DFT results

BaCu3S3 (#223), neutral V_S center, cell size N_atoms = 28 by r2SCAN meta-GGA -> average outward displacement of the defect's nearest neighbors -0.640 Å, maximum host-atom displacement 0.647 Å
CsYIn2Br6 (R3), neutral In vacancy (site 2 of 2), 30-atom cell by r2SCAN meta-GGA -> average outward displacement of the defect's nearest neighbors 0.186 Å, maximum host-atom displacement 2.409 Å
Se10Sn3Ta2 (#2), neutral V_Ta center, cell size N_atoms = 30 by r2SCAN+D3(BJ) -> average outward displacement of the defect's nearest neighbors 0.027 Å, maximum host-atom displacement 0.425 Å
Pd12Ag3Ge (P4/mmm), neutral Ge-on-Ag antisite (site 2 of 2), 32-atom cell by r2SCAN meta-GGA -> average outward displacement of the defect's nearest neighbors -0.035 Å, maximum host-atom displacement 0.674 Å